- B2 CoFe(110) surface, 4.0 Å slab: DFT-PBE N(E) within ~0.2 eV of E_F 0.738 states/eV per atom, spin polarization near the Fermi level -58.94 %, highest spin magnetic moment among all atomic sites 2.894 Bohr magnetons
- CaCuP (P63/mmc, #194): vdW-DF2 (remark: doubtful: the average over energy may be far from the value at the Fermi level itself, and can even change the other way) N(E) within ~0.4 eV of E_F 0.176 states/eV per atom
- Al12AsP10Sb (Amm2, #38): PET-MAD-S 1.6 (machine-learned potential) V/N 21.4 A^3/atom
- GeO4Ti(001) surface (P-421m, #113), 17.6 Å slab: rigid-ion Morse (force field) E_surf 2.39 J/m^2
- CHfN2Zr2 (P3m1, #156), neutral nitrogen vacancy (VN) (next to 3 Hf and 3 Zr), 24-atom host supercell: DFT-PBE N(E) within ~0.4 eV of E_F 0.301 states/eV per atom
- HfO4Ti (P21212, #18), neutral hafnium vacancy (VHf), 24-atom supercell, elemental reference states: SCAN (remark: doubtful: it includes the strain energy of another functional's geometry) formation enthalpy 17.57 eV
- HfO4Zr(100) surface (Pmmn, #59), 3.5 Å slab: DFT-PBE electron affinity 2.45 eV
- PdSi4Ti3 (Pm, #6), bismuth substituting for silicon (BiSi) (site 4 of 4), 25% Bi-doped: TPSS N(E) within ~0.4 eV of E_F 0.581 states/eV per atom
- SiGe (I-4m2), under -0.8% of biaxial strain in the (001) plane: DFT-HSE06 theoretical width of the largest electronic gap close to E_F 0.984 eV, theoretical gap between the highest occupied and lowest unoccupied levels 0.984 eV [experiment: Si0.5Ge0.5 (alloy, amorphous): optical gap = 1.43 eV (film, hydrogenated a-Si,Ge:H, about 50 at.% Ge, magnetron sputtered, Tauc plot)]
- rock-salt LuS (Fm-3m): rev-vdW-DF2 N(E) within ~0.4 eV of E_F 0.383 states/eV per atom, highest zone-center phonon frequency of the computed cell 306.3 cm-1
- GeSi5N8 (Pm), neutral N vacancy (site 8 of 8), 28-atom cell: PBE+D3(BJ) (remark: doubtful) cell spin magnetic moment 0.000 Bohr magnetons, highest spin magnetic moment among all atomic sites 0.000 Bohr magnetons
- NbO8Sc2Ta (P2, #3): MACE-MPA-0 (machine-learned potential) G_H 65.41 GPa, modulus of elasticity (Hill average) 173.0 GPa, highest zone-center phonon frequency of the computed cell 789.7 cm-1, mixing energy relative to ScTaO4 and ScNbO4 in the P2/c structure -0.610 meV/atom, VRH Poisson's ratio 0.322, longitudinal wave velocity of the polycrystalline aggregate 6.638 km s⁻¹
- C2HfSi (P3m1, #156), arsenic substituting for carbon (AsC) (next to 1 Si), 1 out of 16: DFT-PBE substitution energy E_sub 2.92 eV
- As2Br2NbV (Cm, #8), 2D sheet, layer count 1: DFT-PBE N(E) within ~0.2 eV of E_F 0.633 states/eV per atom, spin polarization near the Fermi level -27.94 %, highest spin magnetic moment among all atomic sites 1.228 Bohr magnetons
- Ti2PtNiSi2 (P21/m): DFT-PBEsol V/N 13.7 A^3/atom
- MoO12W3 (Im-3m, #229): DFT-PBE V/N 14.0 A^3/atom